Computed values

crystal, symmetry, system, theory, remark, result
InGaZnO₄ with an amorphous structure, -, "Zn atom (bonded to 5 O; 3.19 Å from the defect) at an O vacancy holding one H (charge -1; as H on metal; the missing O was bonded to 2 Ga and 1 Zn; nearest metals Ga at 1.9 Å, Zn at 2.5 Å, Ga at 2.9 Å, Ga at 3.1 Å and In at 3.6 Å)", LAK on r2SCAN geometries, "such values missed their lab check; a learned potential made the glass; metals trap two of the electrons, and in HSE06 such forms are almost never as stable as charge +1; includes a lasting rearrangement of the glass", nuclear quadrupole coupling constant C_Q of ⁶⁷Zn -9.9 MHz
HF-modified α-MoO₃(010) (0.8 molecules/nm² adsorbed on the bare surface), -, 1.29 nm² surface cell, HSE06//r2SCAN+rVV10, the slab may be too thin, highest occupied state of the slab's upper half relative to the vacuum level -9.60 eV; E_LUMO − E_vac for the upper half of the slab -6.32 eV
"substrate-free ZrO₂ film 3 cation layers thick, cut parallel to the (110) plane of the tetragonal P42/nmc crystal", -, "clean slab, indexed to a 3.6 × 3.6 × 5.2 Å bulk cell", HSE06 on r2SCAN+rVV10 geometries, "not checked against measurements; the film left that phase as it relaxed, and what it became depends on the search", "surface excess energy per unit area relative to the parent crystal, averaged over both sides 1.200 J m-2; excess energy over the monoclinic bulk crystal (space group P21/c) 755.6 meV per cation; magnitude of the vacuum potential step across the slab 0.01 eV"
amorphous In-Ga oxide (In:Ga = 1:1), -, "O atom (bonded to 3 In and 1 Ga; 3.20 Å from the defect) at interstitial H (charge -1; as a hydroxyl; nearest metals Ga at 2.3 Å, In at 2.5 Å, In at 2.7 Å, In at 2.7 Å and In at 2.9 Å)", HSE06 on r2SCAN geometries, "such values missed their lab check; a learned potential made the glass; metals trap two of the electrons, and in HSE06 such forms are almost never as stable as charge +1", oxygen-17 quadrupolar coupling C_Q 3.96 MHz
hexagonal carborundum, P6₃mc, "(4,1) SF on the (0001) plane, 4H polytype, Zhdanov notation read towards the Si face", PBEsol on r2SCAN geometries, -, "−eΔφ across the fault, going toward the cation face (φ = electrostatic potential) -0.064 eV"
vacuum-separated HfO₂ (100) slab containing 6 cation layers and constructed from the monoclinic structure (space group P21/c), -, 2 H₂O adsorbed on each surface per 27 Å² cell, r2SCAN+rVV10, not checked against measurements, "cation interlayer distance d_1,2, counted from the surface and averaged over the two sides of the slab 2.256 angstrom; cation interlayer distance d_2,3, counted from the surface and averaged over the two sides of the slab 2.780 angstrom; cation interlayer distance d_3,4, counted from the surface and averaged over the two sides of the slab 2.242 angstrom"
aqueous cleavage of the Si-Si bond of SiH3-SiH3 (a cluster model of silicon) by HF with acetic acid, -, "3 extra explicit H2O, [preassociated etchant] = 1 M, direct route, no adduct", ωB97M-V/C-PCM//B3LYP-D4, this method missed its lab check, "complexation free energy at 25 °C (reactant complex minus separated reactants) 34.9 kJ/mol; ΔG(separated reactants → TS, 25 °C) for concerted Si–F formation, Si–Si cleavage and 4 H transfers 109.4 kJ/mol; Gibbs free energy change from the separated reactants to the product complex at 25 °C -59.5 kJ/mol"
clean Si-Co-Si trilayer-terminated CoSi₂(111), -, "Si atom (in Cl5Si2; bonded to 3 Cl and Si) of reacted Si2Cl6 (split into Cl5Si2 (on Co) and Cl (on Co and Si)), adsorbate coverage of 0.91 per nm²", r2SCAN ΔSCF on r2SCAN+rVV10 geometries, "its lab check passed, but had no case like this; other products may be lower", Si 2p3/2 core-level binding energy relative to EF (calibrated against one experimental peak) 101.66 eV; Si 2p3/2 core-level shift with respect to the substrate line 2.27 eV; Si 2p3/2 initial-state shift vs. the substrate line 1.14 eV; relaxation contribution to the Si 2p3/2 chemical shift with respect to the substrate peak 1.13 eV
substitutional O at the Ir site 4.4 Å below the Al/Ir-terminated IrAl(110) surface, -, O displaced from the lattice site after relaxation, rev-vdW-DF2, this method missed its lab check on pure metals, formation energy of substitutional O on the Ir site relative to H₂O(g) − H₂(g) and Ir(s) 2.23 eV
"Ir(111), with a quarter layer of O in fcc hollows (2×2)", -, "Mo atom (bonded to 2 O and 2 Cl, and to O of the surface) of intact adsorbed MoO2Cl2, coverage 0.98 per nm²", r2SCAN ΔSCF on r2SCAN+rVV10 geometries, not checked against measurements; a bond of the surface opens; less sure for a transition metal in a compound, "work-function-corrected Mo 3d5/2 BE shift (adsorbate-free surface Φ added) relative to Mo coordinated by 2 O and 2 Cl in gas-phase MoO₂Cl₂ -3.68 eV; initial-state contribution to the Mo 3d5/2 core-level shift relative to Mo bonded to 2 O and 2 Cl in gas-phase MoO₂Cl₂, after adding the work function of the adsorbate-free surface -0.17 eV; final-state (screening) part of the Mo 3d5/2 shift (relative to Mo bonded to 2 O and 2 Cl in gaseous MoO2Cl2, after adding the adsorbate-free surface's work function) -3.51 eV"
otherwise Br-covered Si(001)-2×1, -, "reaction SiH3CH3(g) → SiH2CH3* + H* (dissociative adsorption) at the two atoms of one dimer (bare Si and bare Si), 2.36 nm² cell", rev-vdW-DF2//r2SCAN+rVV10, not checked against measurements, "ΔE_ads before reaction (negative if bound) -0.71 eV; reaction energy ΔE, separated reactants → product -2.22 eV"
gaseous CH2Br2, -, name: dibromomethane, CCSD(T)//ωB97X-D3(BJ), not checked against measurements, "ionization energy (adiabatic, cation rearranged) 10.16 eV; AEA to a weakly bound anionic complex of fragments 0.89 eV; anion vertical detachment energy (anion consists of loosely bound fragments) 3.64 eV"